Simulation summary

## Ag2CO3 in P21/m, (001) surface, 9.8 Å film
HSE06@PBE results
EA: 4.9 eV

## HfS3 in P21/m, isolated sheet, number of layers: 3
r²SCAN+D3(BJ) results
EA: 4.7 eV

## Ta3N5, (001) film, about 10 Å thick, with Sb for the outermost Ta
HSE06@PBE results
valence band maximum below the vacuum level: 5.7 eV

## MgZn3S3Se in Cm, (010) facet, 9.7 Å thick layer
PBE+D3 results
EA: 3.2 eV

## Hf3TiS8 in P2/m, v_Hf[0] (site 3 of 3), 24-atom supercell, referenced to the pure elements
r²SCAN+D3(BJ) results
remark: doubtful
E_form: 9.9 eV

## Sr2H3I in P-3m1, (11-20) facet, 8.5 Å thick layer
DFT (r2SCAN) results
calculated bandgap: 3.1 eV

## wurtzite MgTe in P63mc, P_Te, substituted fraction x = 1/18
DFT (PBEsol) results
remark: doubtful
net spin magnetic moment per cell: 0.221 μ_B
maximum atom-resolved spin moment: 0.035 μ_B

## rock-salt ZrN in Fm-3m, (110) surface, 8.1 Å film
DFT (PBE) results
N(E) within ~0.2 eV of E_F: 0.547 states/eV per atom